orthorhombic PdSeS (Pca2₁) by DFT-PBEsol -> lattice parameter a 5.719 Å, lattice constant b 5.633 Å, lattice parameter c 7.337 Å, density 6.111 g/cm^3, avg. NN distance r_NN 2.277 Å, min. internuclear distance 2.252 Å
ThZn4 (I4/mmm), under -1.5% of biaxial strain in the (001) plane by DFT-PBEsol -> lattice parameter a 4.155 Å, lattice parameter c 10.32 Å [measured: unstrained ThZn4 (body-centred tetragonal, I4/mmm): a = 4.273, c = 10.395 Å]
orthorhombic Ru₂TaNbO₈ (Immm) by MACE-MPA-0 (machine-learned potential) -> volume 11.7 Å³/atom
monoclinic CuGaW₂O₈ (P2), nitrogen dopant on an oxygen site (site 3 of 4), x_N = 12.5% by DFT-r2SCAN -> total spin magnetic moment of the cell 1 μB, maximum atom-resolved spin moment 0.649 μB
Pb2ZrTiO6 (Pmm2) by PBEsol0 -> computed largest eigenvalue gap in the neighborhood of the Fermi level 4.045 eV, computed energy of the lowest unoccupied state relative to the highest occupied state 4.045 eV
alpha-GeTe (R3m), (11-20) surface, 16.6 Å film by PET-OMAD-S (machine-learned potential) -> γ_surf 0.36 J/m^2
trigonal Nb₂WMoS₈ (P3m1), tantalum dopant on a niobium site (site 1 of 2), x_Ta = 12.5% by optB88-vdW -> density of electronic states g(E) within roughly 0.4 eV on either side of the Fermi level 0.350 states/eV per atom
hexagonal KMo₃Te₃ (P6₃/m), (0001) slab, film thickness 9.1 Å by DFT-PBE -> IP 4.18 eV
Hf3Nb2Al3 (P63/mcm) by DFT-PBE -> density of electronic states g(E) within roughly 0.4 eV on either side of the Fermi level 0.713 states/eV per atom
monoclinic HfZrSeS₅ (Pm), two-dimensional (2D) nanosheet, 2-layer stack by HSE06@PBE -> computed min. direct gap 1.838 eV
hexagonal cesium calcium bromide (P6₃/mmc), neutral vacancy on the bromine sublattice, calculated in a cell of 30 atoms by SCAN -> total spin magnetic moment of the cell 1 μB, maximum atom-resolved spin moment 0.068 μB
orthorhombic LaB₄C₂ (Amm2), cerium dopant on a lanthanum site, 1 out of 4 by DFT-PBE (remark: doubtful) -> density of electronic states g(E) within roughly 0.4 eV on either side of the Fermi level 0.401 states/eV per atom